DFT results

Task: estimate the r²SCAN+rVV10 result for CuInTe₂ (space group #122).
Answer: density 6.04 g/cm³, energy above the lowest-energy combination of other phases -27 meV/atom and cohesion energy 3.28 eV atom⁻¹
In the lab, it shows a density of 6.1 g/cm³ (chalcopyrite) and a cohesive energy of 2.78 eV per atom (heat of atomization).

Task: estimate the r2SCAN result for Re₂Rh₃W (space group #51).
Answer: density 16.84 g/cm³, energy above the lowest-energy combination of other phases 27 meV/atom, cohesion energy 6.76 eV atom⁻¹ and N(EF) 0.48 per eV per atom

Q: What does r²SCAN+rVV10 give for As₂Ca₄O (space group #122)?
A: The density is 2.73 g/cm³, the energy above the lowest-energy combination of other phases is 209 meV/atom and the cohesion energy is 4.32 eV atom⁻¹.

Task: estimate the r²SCAN+rVV10 result for Rb4Bi2Si2O7(CO3)2 (space group C2).
Answer: density 4.95 g/cm³, energy above the lowest-energy combination of other phases 13 meV/atom and cohesion energy 5.15 eV atom⁻¹

Q: What does r2SCAN give for Ba2HfZrN4 (space group P4/nmm)?
A: The density is 6.89 g/cm³, the energy above the lowest-energy combination of other phases is 0 meV/atom and the cohesion energy is 5.96 eV atom⁻¹.

Task: estimate the r2SCAN result for As₂W₇ (space group #139).
Answer: density 15.70 g/cm³, energy above the lowest-energy combination of other phases 107 meV/atom, cohesion energy 6.76 eV atom⁻¹ and N(EF) 0.54 per eV per atom

Q: What does r2SCAN give for Bi₇ILa₈O₃₂ (space group #1)?
A: The density is 7.42 g/cm³, the energy above the lowest-energy combination of other phases is 54 meV/atom and the cohesion energy is 5.00 eV atom⁻¹.

Task: estimate the r²SCAN+rVV10 result for I₄MgPb (space group #10).
Answer: density 5.31 g/cm³, energy above the lowest-energy combination of other phases 19 meV/atom and cohesion energy 2.75 eV atom⁻¹

Q: What does r2SCAN give for B₅Gd₂ (space group #14)?
A: The density is 6.84 g/cm³, the energy above the lowest-energy combination of other phases is -41 meV/atom, the cohesion energy is 6.20 eV atom⁻¹ and the N(EF) is 0.16 per eV per atom.
Experiment gives it a density of 6.74 g/cm³ (monoclinic).

Q: What does r2SCAN give for Gd₈O₂₇Si₈ (space group #1)?
A: The density is 5.93 g/cm³, the energy above the lowest-energy combination of other phases is 36 meV/atom and the cohesion energy is 6.78 eV atom⁻¹.

Task: estimate the r2SCAN result for AsGe₂Sc₄Se (space group #166).
Answer: density 4.79 g/cm³, energy above the lowest-energy combination of other phases 77 meV/atom, cohesion energy 4.92 eV atom⁻¹ and N(EF) 0.42 per eV per atom

Q: What does r²SCAN+U give for AlCsNi₁₂O₁₈Ti₂ (space group #12)?
A: The density is 5.37 g/cm³ and the energy above the lowest-energy combination of other phases is 56 meV/atom.

Task: estimate the r2SCAN result for LiAg24Ca7F48 (space group Cm).
Answer: density 5.12 g/cm³, energy above the lowest-energy combination of other phases 65 meV/atom and cohesion energy 3.61 eV atom⁻¹

Task: estimate the LDA result for VCr4Ga2Ge2C3 (space group R3m).
Answer: density 7.09 g/cm³, energy above the lowest-energy combination of other phases 18 meV/atom and N(EF) 0.57 per eV per atom

Q: What does r2SCAN give for GeKPt₂ (space group #140)?
A: The density is 7.70 g/cm³, the energy above the lowest-energy combination of other phases is 182 meV/atom, the cohesion energy is 4.30 eV atom⁻¹ and the N(EF) is 0.48 per eV per atom.

Task: estimate the r2SCAN result for YSi2 (space group P6/mmm).
Answer: density 4.20 g/cm³, energy above the lowest-energy combination of other phases 96 meV/atom, cohesion energy 5.03 eV atom⁻¹ and N(EF) 0.61 per eV per atom
Experimentally, it has a density of 4.265 g/cm³ (hexagonal, X-ray).

Q: What does r²SCAN+U give for NiO₃Y (space group #14)?
A: The density is 6.13 g/cm³ and the energy above the lowest-energy combination of other phases is -20 meV/atom.

Q: What does r2SCAN give for BaPdS₂ (space group #63)?
A: The density is 4.94 g/cm³, the energy above the lowest-energy combination of other phases is 6 meV/atom and the cohesion energy is 4.44 eV atom⁻¹.

Task: estimate the r2SCAN result for K₂O₃Sn₂ (space group #199).
Answer: density 4.13 g/cm³, energy above the lowest-energy combination of other phases -54 meV/atom and cohesion energy 3.96 eV atom⁻¹
As measured, K2O3Sn2 (rhombohedral, R-3m) has a density of 3.98 g/cm³.

Task: estimate the r2SCAN result for Ge₃Ti₄W (space group #140).
Answer: density 7.84 g/cm³, energy above the lowest-energy combination of other phases 27 meV/atom, cohesion energy 5.41 eV atom⁻¹ and N(EF) 0.46 per eV per atom

Task: estimate the r²SCAN+rVV10 result for BiInK₂S₄ (space group #13).
Answer: density 4.35 g/cm³, energy above the lowest-energy combination of other phases 16 meV/atom and cohesion energy 3.46 eV atom⁻¹

Task: estimate the r²SCAN+rVV10 result for AgBrSeZn (space group #29).
Answer: density 5.40 g/cm³, energy above the lowest-energy combination of other phases 38 meV/atom and cohesion energy 2.84 eV atom⁻¹

Task: estimate the r²SCAN+rVV10 result for Ca2Ag5Bi5Ge5(OH)Se16F (space group P21/m).
Answer: density 6.81 g/cm³ and cohesion energy 3.49 eV atom⁻¹

Task: estimate the r²SCAN+rVV10 result for La₆SnTe₇ (space group #4).
Answer: density 6.78 g/cm³, energy above the lowest-energy combination of other phases -13 meV/atom and cohesion energy 5.09 eV atom⁻¹

Task: estimate the r²SCAN+rVV10 result for ClF₂In (space group #20).
Answer: density 4.64 g/cm³, energy above the lowest-energy combination of other phases 25 meV/atom and cohesion energy 3.76 eV atom⁻¹

Q: What does r2SCAN give for Ga₃LiNi₈O₁₆ (space group #115)?
A: The density is 5.74 g/cm³, the energy above the lowest-energy combination of other phases is 26 meV/atom, the cohesion energy is 4.75 eV atom⁻¹ and the N(EF) is 0.18 per eV per atom.

Q: What does r2SCAN give for AsBO₅Sr (space group #144)?
A: The density is 4.21 g/cm³, the energy above the lowest-energy combination of other phases is -13 meV/atom and the cohesion energy is 5.53 eV atom⁻¹.

Q: What does r2SCAN give for GeTa (space group #198)?
A: The density is 12.63 g/cm³, the energy above the lowest-energy combination of other phases is 18 meV/atom, the cohesion energy is 6.23 eV atom⁻¹ and the N(EF) is 0.31 per eV per atom.

Task: estimate the r2SCAN result for Hf2ZrO6 (space group P21/c).
Answer: density 8.64 g/cm³, energy above the lowest-energy combination of other phases 0 meV/atom and cohesion energy 7.72 eV atom⁻¹

Task: estimate the r2SCAN result for CoPd₂ (space group #194).
Answer: density 10.84 g/cm³, cohesion energy 4.29 eV atom⁻¹ and N(EF) 0.831 per eV per atom

Q: What does r2SCAN give for Sr2CoTaO6 (space group P-62c)?
A: The density is 6.98 g/cm³, the energy above the lowest-energy combination of other phases is -24 meV/atom and the cohesion energy is 6.17 eV atom⁻¹.

Task: estimate the r2SCAN result for Mn₄Pd (space group #87).
Answer: density 7.38 g/cm³, energy above the lowest-energy combination of other phases 5 meV/atom, cohesion energy 3.62 eV atom⁻¹ and N(EF) 0.45 per eV per atom